crystal & symmetry & system & theory & density of states within about 0.4 eV of the Fermi level [states/eV per atom] \\
\hline
La2Pd4Ga3Si & C222 & Hg substituting for Ga (4-fold site), 1 in 9 & r²SCAN+D3(BJ) & 0.532 \\